Simulation summary

gallium zinc oxide (amorphous, 2 Ga per 1 Zn), Ga atom (with a share of the trapped electrons; neighbours O at 1.92, 2.02 and 2.03 Å; nearest metal Zn at 2.49 Å; 3.87 Å from the defect) at an O vacancy holding one H (charge -1; as H on metal; the missing O was bonded to 2 Ga and 1 Zn; nearest metals Ga at 1.7 Å, Zn at 2.0 Å, Ga at 2.5 Å, Zn at 3.0 Å and Ga at 3.1 Å)
functional: LAK ΔSCF on r2SCAN geometries
remark: not checked against measurements; a learned potential made the glass; metals trap two of the electrons; without the cell's charged background, about 0.2 eV higher per unit of positive charge
Ga 2p core-level binding energy shift relative to the Ga average in the defect-free film: -0.66 eV

Ga2O3 with an amorphous structure, Ga atom (neighbours O at 1.84, 1.88, 1.96, 1.96 and 2.02 Å; nearest metal Ga at 2.97 Å; 2.41 Å from the defect) at interstitial H (charge +1; as a hydroxyl; nearest metals Ga at 2.4 Å, Ga at 2.4 Å, Ga at 2.5 Å, Ga at 2.5 Å and Ga at 2.6 Å)
functional: HSE06 ΔSCF on r2SCAN geometries
remark: not checked against measurements; a learned potential made the glass; without the cell's charged background, about 0.2 eV higher per unit of positive charge
Ga 2p core-level binding energy shift relative to the Ga average in the defect-free film: 0.03 eV

gallium zinc oxide (amorphous, 5 Ga per 1 Zn), Ga atom (neighbours O at 1.82, 1.84, 1.89 and 1.90 Å; nearest metal Ga at 3.06 Å; 2.35 Å from the defect) at interstitial H (charge +1; as a hydroxyl; nearest metals Ga at 2.4 Å, Ga at 2.5 Å, Ga at 2.7 Å, Ga at 3.1 Å and Ga at 3.4 Å)
functional: r2SCAN ΔSCF
remark: not checked against measurements; a learned potential made the glass; includes a lasting rearrangement of the glass; without the cell's charged background, about 0.2 eV higher per unit of positive charge
Ga 2p core-level binding energy shift relative to the Ga average in the defect-free film: 0.59 eV

amorphous In-Ga oxide (In:Ga = 1:2), Ga atom (neighbours O at 1.77, 1.86, 1.86 and 1.93 Å; nearest metal Ga at 3.15 Å), defect-free, quenched sample 7
functional: HSE06 ΔSCF on r2SCAN geometries
remark: not checked against measurements; a learned potential made the glass
Ga 2p core-level binding energy shift relative to the Ga average in the defect-free film: -0.17 eV

non-crystalline In–Ga–Zn oxide with [In]:[Ga]:[Zn] = 2:3:1, Ga atom (neighbours O at 1.81, 1.86, 1.86 and 1.90 Å; nearest metal Ga at 2.94 Å), non-defective cell, melt-quench realization 8
functional: LAK ΔSCF on r2SCAN geometries
remark: not checked against measurements; a learned potential made the glass
Ga 2p core-level binding energy shift relative to the Ga average in the defect-free film: 0.33 eV

Si3N4/GaN (polar faces), Ga atom (bonded to 1 H at 1.76 Å and 4 N at 2.00 to 2.01 Å; bonded to the added H; 4.0 Å into the GaN from the interface at the N face (000-1) of GaN) at interstitial H (charge -1; 4.6 Å into the GaN from the interface at the N face (000-1) of GaN) in a stack
functional: HSE06 ΔSCF
remark: atoms' shifts narrowly missed their lab check; one small model of the interface
Ga 2p binding energy shift referenced to the average in the interior of defect-free GaN: -0.69 eV

wurtzite aluminum nitride, Ga-Ga pair (Ga_{Al}–Ga_{Al}), charge 0, atom: Ga with 4 N at 1.94 to 1.95 Å, part of the defect
functional: PBEsol ΔSCF on r2SCAN geometries
remark: such values missed their lab check, which had only other elements
Ga 2p BE shift referenced to the gallium-on-aluminum defect with charge 0: -0.03 eV